We ran PBEsol on the (001) surface plane of Cu2Al3 in Immm, #71 (20.8 Å film) and found that its calculated bandgap energy is 0.00 eV.